Simulation summary

1. Y4GeSb2Se in P2/m: r²SCAN+rVV10 lightness (L*) 67, CIE 1976 a* coordinate 0.00, CIE 1976 b* coordinate 4, C* value in CIELAB color space 4
2. ErRhIn in P-62m: r2SCAN (remark: metallic, and in good metals electrons carry most of the heat) bulk-to-shear modulus ratio 3.54, speed of sound (longitudinal) 3.84 km/s, v_t 1.74 km/s, Debye velocity 1.96 km/s, Debye temperature θ_D 213 K, minimum lattice thermal conductivity 0.54 W/m-K